Calculated properties

CaAs2O6 [#162] (spin polarisation off) was studied in r²SCAN+U, where its ρ_calc equals 4.59 g/cm3.
Td-NbIrTe4 [#31] was studied in r²SCAN+rVV10, where its ρ_calc equals 8.24 g/cm3, its ΔE vs. competing phases equals -25 meV atom⁻¹, its atomization energy per atom equals 4.49 eV per atom and its density of states at the Fermi energy equals 0.17 per eV per atom.
Within r²SCAN+rVV10, ordered GeTe0.25Se0.75 [#31] is found to have a ρ_calc of 5.61 g/cm3, a ΔE vs. competing phases of 70 meV atom⁻¹ and an atomization energy per atom of 3.47 eV per atom.
InZr4Te8 (indium zirconium telluride) [#166] was studied in r²SCAN+rVV10, where its ρ_calc equals 5.87 g/cm3, its ΔE vs. competing phases equals 25 meV atom⁻¹, its atomization energy per atom equals 4.54 eV per atom and its density of states at the Fermi energy equals 0.35 per eV per atom.
Within LDA, rock-salt ZrC [Fm-3m] is found to have a ρ_calc of 6.86 g/cm3, a ΔE vs. competing phases of -60 meV atom⁻¹ and a density of states at the Fermi energy of 0.15 per eV per atom. Experiment gives ZrC (Fm-3m) a density of 6730 kg/m³.
Within r2SCAN, low-temperature orthorhombic La2CuO4 is found to have a ρ_calc of 7.05 g/cm3, a ΔE vs. competing phases of 25 meV atom⁻¹ and an atomization energy per atom of 6.15 eV per atom. In experiments on it, the density is 7.03 g/cm³ (single crystal, annealed in N2).
Within optB86b-vdW, Al17As15S48 [#8] (spin polarisation off) is found to have a ρ_calc of 3.01 g/cm3.
half-Heusler MnPtSb was studied in r2SCAN, where its ρ_calc equals 10.30 g/cm3, its ΔE vs. competing phases equals -40 meV atom⁻¹, its atomization energy per atom equals 4.43 eV per atom and its density of states at the Fermi energy equals 0.30 per eV per atom. When it is measured, the density is 10.38 g/cm³ (C1b, slowly cooled from 850 C, ordered).
Within r2SCAN, FeIn12V3O28 (iron indium vanadium oxide) [#44] is found to have a ρ_calc of 6.47 g/cm3, a ΔE vs. competing phases of 57 meV atom⁻¹ and an atomization energy per atom of 4.81 eV per atom.
Within r2SCAN, the Cu-Au-Ga compound Cu5Au4Ga [#2] is found to have a ρ_calc of 13.64 g/cm3, a ΔE vs. competing phases of 21 meV atom⁻¹, an atomization energy per atom of 3.64 eV per atom and a density of states at the Fermi energy of 0.29 per eV per atom.
Within r2SCAN, Y20FeSi11 (yttrium iron silicide) [#38] is found to have a ρ_calc of 4.49 g/cm3, a ΔE vs. competing phases of 24 meV atom⁻¹, an atomization energy per atom of 5.02 eV per atom and a density of states at the Fermi energy of 0.41 per eV per atom.
L12 LaPb3 [Pm-3m] was studied in r2SCAN, where its ρ_calc equals 10.43 g/cm3, its ΔE vs. competing phases equals -18 meV atom⁻¹, its atomization energy per atom equals 3.65 eV per atom and its density of states at the Fermi energy equals 0.74 per eV per atom.